Simulation summary

Calculations on tetragonal CsFeTe2 in I4/mcm with r²SCAN+rVV10 yield a largest atomic moment of 3.50 μB, a magnetisation of 0.00 T and a lead of parallel spins over the best other order of -334 meV per magnetic atom.